Simulation summary

We ran LDA on SrAgTeCl in P4/nmm and found that its hole mass (harmonic mean over directions) is 0.447 m_e.